DFT results

Q: What does PET-MAD-S 1.6 (machine-learned potential) give for trigonal In<sub>4</sub>PAs<sub>2</sub>Sb [P3m1]?
A: The ΔE<sub>f</sub> is -0.3 eV/atom.

Task: estimate the GGA-PBE result for tetragonal KRbH<sub>2</sub> [P4/mmm].
Answer: static k value 15

Task: estimate the MACE-MPA-0+D3(BJ) (machine-learned potential) result for trigonal Cd<sub>3</sub>H<sub>4</sub>O<sub>5</sub> [P-3m1].
Answer: Voigt–Reuss–Hill shear modulus 13.06 GPa, VRH Young's modulus 35.06 GPa, elastic stiffness constant C<sub>11</sub> 99.56 GPa, elastic stiffness constant C<sub>12</sub> 46.56 GPa, elastic stiffness constant C<sub>13</sub> 9.63 GPa and elastic stiffness constant C<sub>33</sub> 45.17 GPa

Task: estimate the GGA-PBEsol result for cubic LiZnAuSn [F-43m] (at 3 GPa).
Answer: volume per atom 17 Å3/atom